compound	space group	method	net magnetic moment [μB per atom]
scheelite-type KReO4	-	r²SCAN	0.00
TaZn3	Pm-3m	r²SCAN	0.00
MgRhP	P213	r²SCAN	0.00
Ga3AsTeSe2	Cm	rev-vdW-DF2	0.00
Y4Bi3Te	I4/mmm	PBEsol	0.00
In3AsP2	Imm2	r²SCAN	0.00
YAgO2	P63/mmc	HSEsol	0.00
Pd2Te	Pnma	r2SCAN+rVV10	0.00
Sc2OsPb	P4/mmm	r²SCAN	0.00
BaIn4Te7	Pc	r2SCAN+rVV10	0.00
Th2CN	R-3m	LDA	0.00
LiHgCl3	Pnma	r2SCAN+rVV10	0.00